{"formula": "TaNbO5", "sg": "C2", "case": "N substituting for O (site 2 of 6), 5% N", "xc": "r2SCAN meta-GGA", "calculated width of the largest electronic gap close to EF [eV]": 1.570, "calculated occupied-unoccupied gap [eV]": 0.818}
{"formula": "HfSnGe2O8(010) surface", "sg": "Imm2, orthorhombic", "case": "9.9 Å film", "xc": "DFT (PBEsol)", "calculated VBM–CBM gap [eV]": 1.50}
{"formula": "yttrium scandium antimonide (Y3Sc2Sb3)", "sg": "P6_3/mcm, hexagonal", "xc": "r2SCAN meta-GGA", "density of states within about 0.4 eV of the Fermi energy [states/eV per atom]": 0.763}
{"formula": "Y4Ir2Pd", "sg": "R-3m", "case": "(10-11) surface, 4.1 Å film", "xc": "r2SCAN meta-GGA", "calculated VBM–CBM gap [eV]": 0.00}
{"formula": "TiVWMn intermetallic", "sg": "F-43m, cubic", "case": "(110) slab, 6.4 Å film", "xc": "DFT (PBEsol)", "specific surface energy [J/m^2]": 2.96}
{"formula": "Ba2Ca2MnCoN4", "sg": "Cm, monoclinic", "xc": "r2SCAN meta-GGA", "net spin moment [Bohr magnetons per atom]": 0.40}
{"formula": "Pb2CdSSe2(100) surface", "sg": "I4mm, tetragonal", "case": "8.4 Å film", "xc": "PET-OMat-S (machine-learned potential)", "specific surface energy [J/m^2]": 0.16}
{"formula": "La3RuSn intermetallic", "case": "(010)-oriented film, about 7 Å thick (on the ordered crystal's own axes)", "xc": "DFT (PBEsol)", "cell length a [angstrom]": 5.927, "cell parameter along the b axis [angstrom]": 7.199, "average distance from each atom to its closest neighbor [angstrom]": 2.621, "height difference Δz between the highest and lowest atoms [angstrom]": 6.489}
{"formula": "cesium yttrium manganese bromide (CsYMnBr6)", "sg": "P312, trigonal", "xc": "HISS", "net spin moment [Bohr magnetons per atom]": 0.56}
{"formula": "V3Ga2 intermetallic", "case": "(100)-oriented film, about 10 Å thick, with Zn for the outermost Ga", "xc": "DFT (PBEsol)", "remark": "doubtful: the cells may be in different spin or electronic states, so their differences needn't come from the stated change", "net spin moment [Bohr magnetons per atom]": 0.07}
{"formula": "Pt6Ge3Si", "sg": "Amm2", "case": "(010) surface, 3.5 Å film", "xc": "HSE06 hybrid DFT", "electron affinity χ [eV]": 4.69}
{"formula": "ordered Ga0.75Al0.25Sb", "sg": "C222_1, orthorhombic", "case": "Ga(Sb)^0 (next to 2 Al and 2 Ga), 32-atom cell, from the pure elements", "xc": "r²SCAN+D3(BJ)-ATM", "E_f [eV]": 1.77}
{"formula": "ZrS2", "sg": "C2/m", "xc": "HSE06 hybrid DFT", "cell length a [angstrom]": 18.78, "cell parameter along the b axis [angstrom]": 3.704, "cell length c [angstrom]": 6.011, "β (conventional cell) [°]": 90.65}
{"formula": "MgTl2SiTe4", "sg": "I-42m, tetragonal", "xc": "DFT (PBEsol)", "cell length a [angstrom]": 8.343, "cell length c [angstrom]": 6.922}
{"formula": "yttrium cobalt aluminum carbide (YCo2AlC)", "sg": "Cmcm, orthorhombic", "xc": "HSE06 hybrid DFT", "density of states within about 0.4 eV of the Fermi energy [states/eV per atom]": 0.361}
{"formula": "Ge2BiGaTe5", "sg": "R3m, rhombohedral", "case": "V(Ge)^0 (site 2 of 2), 36-atom cell, from the pure elements", "xc": "PET-OMat-S (machine-learned potential)", "remark": "doubtful: it includes the strain energy of another functional's geometry", "E_f [eV]": 0.72}
{"formula": "Ca5InSi2", "sg": "Fmmm", "case": "neutral In vacancy, 32-atom cell", "xc": "r2SCAN meta-GGA", "mean outward displacement of first-shell atoms from the defect site [angstrom]": 0.062, "maximum change in position of a host atom [angstrom]": 0.119}
{"formula": "AgPd3Au2Sn8 intermetallic", "sg": "Pm, monoclinic", "xc": "PET-MAD-S 1.6 (machine-learned potential)", "polycrystalline transverse sound velocity [km/s]": 1.490, "elastic Debye temperature θD [K]": 177.3}
{"formula": "Ba3Zn2Sn3Pb intermetallic", "sg": "Cm, monoclinic", "xc": "PET-OMAD-S (machine-learned potential)", "isotropic shear modulus μ (Hill approximation) [GPa]": 22.99, "E_VRH [GPa]": 56.15, "largest normal-mode wavenumber at the simulation cell's Brillouin-zone center [cm-1]": 193.2, "ΔH_mix relative to Ba3Zn2Sn4 (C2/m) and Ba3Zn2Pb4 (C2/m) [meV per atom]": 7.351, "Poisson's ratio (Voigt–Reuss–Hill average)": 0.221, "polycrystalline longitudinal elastic wave velocity vl [km/s]": 3.176}
{"formula": "Ga7P3As4", "sg": "Imm2, orthorhombic", "xc": "HSE06 hybrid DFT", "calculated width of the largest electronic gap close to EF [eV]": 1.897, "calculated occupied-unoccupied gap [eV]": 1.897}
{"formula": "titanium tantalum silicide (Ti2TaSi2)", "sg": "P4/mbm, tetragonal", "xc": "PET-MAD-S 1.6 (machine-learned potential)", "remark": "without LO-TO splitting", "highest-frequency Γ mode without LO–TO splitting [cm-1]": 440}
{"formula": "YNiSn intermetallic", "sg": "P31m, trigonal", "case": "In(Sn), 1 in 9", "xc": "r2SCAN meta-GGA", "ΔE_sub [eV]": 0.39}
{"formula": "Hf3TaAl2C2", "sg": "P3m1", "case": "neutral C interstitial, 32-atom cell, from the pure elements", "xc": "DFT (PBEsol)", "E_f [eV]": 0.98}
{"formula": "Cu3Au-type MnNi3", "case": "Ti(Mn), 1 in 8", "xc": "r²SCAN+rVV10", "density of states within about 0.4 eV of the Fermi energy [states/eV per atom]": 0.601, "spin polarization near the Fermi level [%]": -25.48, "total magnetic moment per cell [μ_B]": 38.99, "maximum local spin moment [μ_B]": 3.656}
{"formula": "ZrSnSSe3", "sg": "Pm, monoclinic", "case": "two-dimensional structure, 1 layer", "xc": "HSE06+D3", "calculated VBM–CBM gap [eV]": 1.44}
{"formula": "K2TiBr4I2", "sg": "C2/m, monoclinic", "case": "Zr(Ti), 1 in 4", "xc": "HSE06 hybrid DFT", "calculated width of the largest electronic gap close to EF [eV]": 2.507, "calculated occupied-unoccupied gap [eV]": 2.507}
{"formula": "Nb3Mo13 intermetallic", "sg": "Pm-3m, cubic", "xc": "HISS", "cell volume per atom [Å3/atom]": 15.7}
{"formula": "PtNi5Al6 intermetallic", "sg": "Cmmm, orthorhombic", "xc": "r2SCAN meta-GGA", "cell length a [angstrom]": 4.099, "cell parameter along the b axis [angstrom]": 12.31, "cell length c [angstrom]": 5.814}
{"formula": "rhombohedral lanthanum cobalt manganite(11-20) surface", "case": "8.2 Å film", "xc": "HSE06 hybrid DFT", "net spin moment [Bohr magnetons per atom]": 0.60}
{"formula": "BaSc2As2", "sg": "I4/mmm", "xc": "PET-OMat-S (machine-learned potential)", "isotropic shear modulus μ (Hill approximation) [GPa]": 20.03, "E_VRH [GPa]": 51.28, "stiffness matrix element C11 [GPa]": 73.77, "stiffness matrix element C12 [GPa]": 23.56, "stiffness matrix element C13 [GPa]": 23.08, "stiffness matrix element C33 [GPa]": 63.55}
{"formula": "Ni2Cu7 intermetallic", "sg": "P-31m, trigonal", "case": "(10-10) slab, 11.2 Å film", "xc": "DFT (PBEsol)", "calculated VBM–CBM gap [eV]": 0.00}
{"formula": "ordered Zr0.25Ti0.75Se2", "sg": "R-3m, rhombohedral", "case": "two-dimensional structure, 1 layer", "xc": "HSE06+D3(BJ)", "VBM depth below vacuum [eV]": 5.52}